Calculated properties

1. CaBi15Ti12O48 in P1: r2SCAN meta-GGA electron density of states mass 2.3 m_e, effective density of conduction states at 300 K 8.6e+19 per cm³, distance to the next conduction band of its spin 2.39 eV, distance to the conduction bottom of the other spin 2.39 eV, hole mass 3.7 m_e, hole density of states mass 2.7 m_e
2. LaAgZnGe2 (lanthanum silver zinc germanide) in I-4m2: r2SCAN meta-GGA electrons per atom (filled shells, Zn 3d) 10, band centre from the Fermi level (filled shells, Zn 3d) -8.07 eV, electrons per atom (filled shells, Ge 4s) 1.5, band centre from the Fermi level (filled shells, Ge 4s) -9.25 eV, electrons per atom (filled shells, Ge 4p) 3.3, band centre from the Fermi level (filled shells, Ge 4p) -3.47 eV
3. matlockite-type terbium oxychloride: r2SCAN meta-GGA mean Bader charge (Tb) 2.17 e, mean Bader charge (O) -1.38 e, mean Bader charge (Cl) -0.79 e
4. Sc-Ag-Sn compound Sc4Ag3Sn in P4/mmm: r2SCAN meta-GGA shear modulus 34.6 GPa, Young's modulus 91.6 GPa, Poisson ratio 0.32, density 6.26 g/cm³, hydrostatic bulk modulus 86.3 GPa, universal anisotropy index 1.3
5. Ru-Cu-Sn compound RuCuSn4 in I4/mcm: r2SCAN meta-GGA nearest neighbours (Ru–Cu) 2.76 Å, nearest neighbours (Ru–Sn) 2.79 Å
6. Mg8Pt2Ge in C2/m: r2SCAN meta-GGA resistivity times mean free path along worst axis 21.3 ×10⁻¹⁶ Ω m²
7. PtSn4-type IrSn4: r2SCAN meta-GGA nearest neighbours (Ir–Sn) 2.76 Å
8. Ti-Ni-Zn compound TiNiZn5 in P4/mmm: r2SCAN meta-GGA formation energy -0.21 eV per atom
9. Nb-Ni-Cu compound NbNi6Cu5 in P2/m: r2SCAN meta-GGA plasma frequency 3.47 eV, rms Fermi velocity 3.42 ×10⁵ m/s, resistivity times mean free path 15.6 ×10⁻¹⁶ Ω m², lowest plasma frequency 2.81 eV, highest plasma frequency 4.45 eV, resistivity times mean free path along best axis 10.0 ×10⁻¹⁶ Ω m²
10. Rh-Ir compound Rh3Ir4 in I4/mmm, 193Ir Mössbauer spectrum: r2SCAN meta-GGA mean isomer shift against Ir metal 0.32 mm/s
11. Rb3NaU3Se8 (rubidium sodium uranium selenide) in C2/m: r²SCAN+rVV10 effective density of valence states at 300 K 3.4e+20 per cm³, distance to the next valence band of its spin 0.01 eV, distance to the valence top of the other spin 1.18 eV
12. ZrFeCoSi2 (zirconium iron cobalt silicide) in I-4m2: r2SCAN meta-GGA volume 13.4 Å³ per atom